- unpassivated silicon (100) in the p(2×2) tilted-dimer structure, N atom (bonded to 2 C and Si) of intact adsorbed SiH(NMe2)3, coverage 0.85 per nm²: r²SCAN ΔSCF on r²SCAN+rVV10 geometries (remark: not checked against measurements; at best metastable, as a reacted form is lower) core-level N 1s binding-energy shift (relative to N bonded to 2 C and Si in gaseous SiH(NMe2)3) 1.67 eV, initial-state part of the N 1s shift (relative to N bonded to 2 C and Si in gaseous SiH(NMe2)3) 2.99 eV, final-state (screening) part of the N 1s shift (relative to N bonded to 2 C and Si in gaseous SiH(NMe2)3) -1.32 eV
- two-atom system of uncharged S and Ir in free space, lowest electronic state found, relative to the separate atoms: scalar-relativistic PBE0 (remark: not checked against measurements; lacks spin-orbit coupling, which matters here) interaction energy (1.6 Å apart) 1.162 eV, interaction energy (1.8 Å apart) -3.105 eV, interaction energy (2 Å apart) -4.428 eV
- α-cristobalite SiO2(101) slab with a surface concentration of 4.9 F atoms per nm², ligand transfer F* + AlCl3 → Cl* + AlFCl2, which hands Cl to a top Si atom (originally bonded to 3 O and 1 F), 1.63 nm² cell: r²SCAN+rVV10 length of the new Cl-Si bond in the product 2.01 Å
- titanium-doped Hf0.5Zr0.5O2 in the polar Pca2_1 phase, Ti on 12.5% of cation sites, stress-free, one quasi-random Hf14Zr14Ti4O64 cell: DFT (r2SCAN) (remark: not checked against measurements; uncertain, as one strain is very soft) Hill bulk modulus 155 GPa, Hill shear modulus 98 GPa
- a-GaZnO (Ga:Zn = 1:2), O atom (of a hydroxyl; neighbours Ga at 1.97 Å (which has 4 O), Zn at 1.98 Å (4 O); H at 0.979 Å; 0.98 Å from the defect) at interstitial H (charge +1; as a hydroxyl; nearest metals Zn at 2.3 Å, Ga at 2.4 Å, Ga at 2.8 Å, Zn at 3.0 Å and Zn at 3.1 Å): DFT (r2SCAN) (remark: not checked against measurements; a learned potential made the glass; includes a lasting rearrangement of the glass; without the cell's charged background, about 0.2 eV higher per unit of positive charge; with the core hole its sign may differ) initial-state O 1s binding-energy shift (relative to its element's mean in the defect-free film) 0.79 eV, initial-state O 1s binding-energy shift (relative to the same atom without the defect) 1.47 eV
- gaseous BCl(SMe), name: chloro(methanethiolato)boron: ωB97M-V//ωB97X-D3(BJ) (remark: not checked against measurements) adiabatic electron affinity 1.15 eV
- amorphous InGaZnO_x (In/Ga/Zn molar ratio 4/2/3), O atom (bonded to 2 In and 2 Zn; 3.82 Å from the defect) at interstitial H (charge +1; as a hydroxyl; nearest metals Zn at 2.3 Å, Zn at 2.4 Å, In at 2.7 Å, In at 2.8 Å and Ga at 2.9 Å): DFT (r2SCAN) (remark: not checked against measurements; a learned potential made the glass; the structure isn't a minimum in HSE06; includes a lasting rearrangement of the glass; without the cell's charged background, about 0.2 eV higher per unit of positive charge; with the core hole its sign may differ) initial-state O 1s binding-energy shift (relative to its element's mean in the defect-free film) 0.29 eV, initial-state O 1s binding-energy shift (relative to the same atom without the defect) -0.02 eV
- TiN(001)/a-HfO2/TiN(001) stack, O atom (bonded to 3 Hf at 1.95 to 2.19 Å; 2.3 Å from the defect's centre; 3.9 Å into the amorphous HfO2 from the electrode's outer plane) at interstitial O (1.7 Å into the amorphous HfO2 from the electrode's outer plane) in a stack: LAK ΔSCF on r²SCAN geometries (remark: atoms' shifts narrowly missed their lab check; one small model of the interface; the stack has a lower, rebuilt form; includes a wider rearrangement of the stack; atoms move off their sites; the oxide's binding energies are probably too high) core-level O 1s binding energy (from the Fermi level, calibrated to one measured line) 530.74 eV